{"formula": "the reaction WOCl* → WCl* + O* on Si-terminated tetragonal WSi2(112)", "xc": "harmonic transition-state theory on rev-vdW-DF2", "remark": "this method missed its lab check on barriers; the surface itself rearranges; a much lower path may exist", "log10 of the backward rate constant in s⁻¹ (300 °C, per site at unit coverages)": 2.2}